Simulation summary

PET-OMat-S (machine-learned potential) gives Sn2AgAu in #11 a lowest optical phonon at the zone centre (negative if imaginary) of 33.64 cm⁻¹.
PET-OMat-S (machine-learned potential) gives IrNi5 in Amm2 a lowest optical phonon at the zone centre (negative if imaginary) of 97.82 cm⁻¹.
MACE-MPA-0+D3(BJ) (machine-learned potential) predicts that GaSc4N5 in #71 has a lowest optical phonon at the zone centre (negative if imaginary) of 57.74 cm⁻¹.
MACE-MPA-0 (machine-learned potential) predicts that AlIn3ScN5 in #44 has a lowest optical phonon at the zone centre (negative if imaginary) of 79.09 cm⁻¹.
MACE-MPA-0 (machine-learned potential) gives Ni4HfMg3 in #123 a lowest optical phonon at the zone centre (negative if imaginary) of 65.51 cm⁻¹.
DFT (PBEsol) gives TaTlF6 in #166 a lowest optical phonon at the zone centre (negative if imaginary) of -29.23 cm⁻¹, a mean electronic relative permittivity of 2.540, a long-wavelength refractive index (mean over directions) of 1.594 and a birefringence (extraordinary less ordinary index) of 0.030.
PET-OMat-S (machine-learned potential) gives Ga4Co3Mn in #123 a lowest optical phonon at the zone centre (negative if imaginary) of 79.51 cm⁻¹.
MACE-MPA-0+D3(BJ) (machine-learned potential) gives AlGaSeS in #164 a lowest optical phonon at the zone centre (negative if imaginary) of 26.10 cm⁻¹.